CaPtIrO6 (No. 163) by DFT (r2SCAN) -> magnetic moment per atom 0.00 Bohr magnetons per atom
Sc4ZnC2Bi (No. 187) by DFT (r2SCAN) -> ρ × λ (worst axis) 349 ×10⁻¹⁶ Ω m²
TaZnGaAl (No. 119) by DFT (r2SCAN) -> DOS(E_F) (with SOC) 0.29 per eV per atom
Ti2Pt9Sb (No. 123) by DFT (r2SCAN) -> reflectance at 450 nm 63 %, reflectance at 550 nm 61 %, reflectance at 633 nm 57 %, reflectance at 650 nm 57 %
La2ZnGa (No. 225) by DFT (r2SCAN) (remark: metallic, and in good metals electrons carry most of the heat) -> bulk/shear modulus ratio 1.98, longitudinal sound velocity 3.67 km/s, v_t 2.02 km/s, average sound speed v_avg 2.25 km/s, θ_D 224 K, lower limit of lattice thermal conductivity 0.48 W m-1 K-1
BaMg2PtGe (No. 107) by DFT (r2SCAN) -> imaginary part of the interband dielectric function at 3 eV 12, imaginary part of the interband dielectric function at 5 eV 4.6
Ag2Au8Sb (No. 123) by DFT (r2SCAN) -> V_zz(Ag) 0.39 ×10²¹ V/m², electric field gradient asymmetry η at the silver nucleus 0.00, V_zz(Sb) 3.44 ×10²¹ V/m², electric field gradient asymmetry η at the antimony nucleus 0.00, Sb NQCC (absolute value) 45.2 MHz, highest zero-field quadrupole resonance frequency of the Sb nuclei 13.6 MHz
Pd2CuAu2 (No. 12) by DFT (r2SCAN) -> lightness (L*) 81, CIE a* 1, CIELAB b* (+ yellow, − blue) 4, C* 5
CaZn2BiSb (No. 156) by r²SCAN+rVV10 -> imaginary part of the interband dielectric function at 0.5 eV 3.4, imaginary part of the interband dielectric function at 0.75 eV 2.1, imaginary part of the interband dielectric function at 1 eV 1.4, imaginary part of the interband dielectric function at 1.25 eV 2.0, imaginary part of the interband dielectric function at 1.5 eV 3.9, imaginary part of the interband dielectric function at 2 eV 9.8
Sr3ZrTi2O9 (C2/m) by hybrid DFT (HSE06) -> calculated minimum direct band gap 3.56 eV, calculated band gap including spin-orbit coupling 3.56 eV
TaMoPt2 (Pmm2) by DFT (r2SCAN) -> closest Mo–Pt contact distance 2.76 Å, first-neighbor distance r(Pt–Pt) 2.76 Å, first-neighbor distance r(Ta–Ta) 2.76 Å
TlCdSbCl6 (P312) by r²SCAN+rVV10 -> electron DOS mass m_de 2.1 m0, effective density of states at the conduction band edge at 300 K 7.9e+19 per cm³, gap to the next-higher conduction band 0.25 eV, m_h 2.0 m0, m_h* (DOS) 1.9 m0, effective valence band density of states (300 K) 6.6e+19 per cm³